hafnium disilicide (space group Cmcm) (C49 structure, axes c < a < b, in shear on (010) along [001], other stresses relaxed) was studied in r2SCAN meta-GGA, where its shear component of the Cauchy stress at an imposed shear strain of 19.2% equals 15.3 GPa and its shear component of the Cauchy stress at an imposed shear strain of 21% equals 14.5 GPa. fluorine substituting for oxygen in amorphous indium gallium zinc oxide (In:Ga:Zn = 2:1:3) (at an O site originally bonded to Ga at 1.86 Å, Zn at 1.99 Å, Zn at 2.07 Å, In at 2.24 Å) was studied in HSE06 hybrid DFT (remark: a learned potential made the glass; not checked against measurements; one site in one model), where its Fermi level, counted upwards from the conduction band minimum, at which the ion takes two electrons and parts into a neutral O vacancy and a distant ion (charge +1) equals 0.07 eV. Within r2SCAN meta-GGA, Si_As at the As core of the 90° Shockley partial dislocation in aluminium arsenide (space group F-43m) (Burgers vector 1/6⟨112⟩, line along ⟨110⟩, glide plane (111), core structure: glide set, with the double-period reconstruction, one defect per 16.1 Å of line) (remark: this method missed its lab check in Si; includes the potential of a charged line, which depends on the cell) is found to have a binding energy to the dislocation (positive = attractive) at a Fermi level 0.78 eV above the VBM of 1.27 eV and a binding energy to the dislocation (positive = attractive) at a Fermi level 1.18 eV above the VBM of 1.27 eV. Within harmonic transition-state theory on optB88-vdW//rev-vdW-DF2, the reaction (EtCp)* → cyclo[C(CHCH3)CHCHCHCH]* + H* on Al-terminated Ni2Al3(10-11) (remark: the same calculation in rev-vdW-DF2 missed its lab check on barriers) is found to have a log₁₀ of the forward rate constant kf (s⁻¹) at 200 °C of 3.6, a log₁₀ of the forward rate constant kf (s⁻¹) at 300 °C of 5.3, a log₁₀ of the forward rate constant kf (s⁻¹) at 400 °C of 6.5 and a 300 °C reverse rate constant per site at unit coverages, log10(k/s⁻¹) of 1.2. Within PBEsol on r2SCAN geometries, an extra Ga atom in amorphous Ru37Ta37N26 (relaxed from the largest voids, mean over sites) (remark: not checked against measurements; a learned potential made the glass) is found to have a solution energy referenced to bulk Ga of 0.52 eV. a single Ti adatom on monolayer WS2 under 1.5% of biaxial tension was studied in DFT (PBEsol) (remark: the same calculation in r2SCAN+rVV10 missed its lab check on barriers), where its minimum activation energy for surface diffusion by hopping equals 0.653 eV. Within rev-vdW-DF2//r2SCAN+rVV10, the etch step *GaF + HF(g) → *GaF-F + H (on 1 P) (HF splitting its H-F bond; once the site has reacted with 1 HF) on GaP (110) surface, no adsorbates (1.25 nm² cell) (remark: not checked against measurements; other bonds change too; the product isn't quite the equation's) is found to have a ΔE from the separated reactants to the product of -0.87 eV. Within rev-vdW-DF2, the transition state for diffusion of H into the TiN(100) surface (the most weakly bound atom of an adsorbed layer of 9.8 H atoms/nm² (7 per cell), with the others left on the surface, between its most stable site up to 2.15 Å deep and that 2.15 to 4.3 Å deep) is found to have a perpendicular height of hydrogen measured from the outermost atoms of the clean surface of -3.50 Å, a distance from the hydrogen atom to its nearest nitrogen neighbor of 1.37 Å, a distance from the hydrogen atom to its nearest titanium neighbor of 1.78 Å, a shortest distance from this hydrogen atom to another hydrogen atom of the layer of 4.70 Å and a Bader net atomic charge Q(H) of -0.10 e. the (11-20) face of 4H-SiC, initially bare, after uptake of 29.8 H per square nanometre (1.07 nm² cell) was studied in RPBE//r2SCAN+rVV10 (remark: a rebuilt layer, which a real surface needn't reach; r2SCAN+rVV10 missed its lab check on level shifts), where its ΔE_vac vs. the unmodified surface (referenced to the potential deep in the slab) equals -0.53 eV. Within DD-r2SCAN, a Mo substitutional on Al (MoAl) in aluminium nitride (net spin 2 μB at charge +1 and 1 μB at charge 0) (remark: the spin is unsure; a lower electronic state was found; from an extrapolated curve; such barriers missed their lab check, and real ones can be far lower) is found to have a classical barrier for electron capture at charge state +1 (configuration-coordinate diagram) of 0.84 eV. Within PBEsol ΔSCF on HSE06 geometries, an O atom (bonded to 3 Si at 1.76 to 1.83 Å; 4.3 Å from the defect's centre; 1.6 Å into the amorphous SiO2 from the interface) at an O vacancy (charge +2; 0.2 Å into the amorphous SiO2 from the interface) in a stack of SiO2 over Si3N4 (remark: atoms' shifts narrowly missed their lab check; one small model of the interface; the defect has rebonded away from its first site) is found to have an oxygen 1s binding energy minus its average over the interior of the amorphous SiO2 lacking the defect of 2.24 eV, an initial-state (IS) core-level shift ΔEIS of O 1s, with the mean binding energy inside the defect-free amorphous SiO2 taken as zero of 3.05 eV and an O 1s binding energy shift arising from final-state effects, relative to the average line inside the amorphous SiO2 in the absence of the defect of -0.81 eV. Within DD-r2SCAN + one-dimensional multiphonon theory with HSE06 coupling, Au on Mg's site in MgO (space group Fm-3m) (net spin 1 μB at charge 0 and 0 μB at charge -1) (remark: depends on where the coupling is taken; such values missed their lab check badly, and real capture can be far faster) is found to have a direct nonradiative multiphonon electron capture cross section at room temperature, initial charge state 0 of 2.7e-24 cm².